LiPaI$_{6}$ [C2] / r²SCAN+rVV10 / formation energy: -1.13 eV atom⁻¹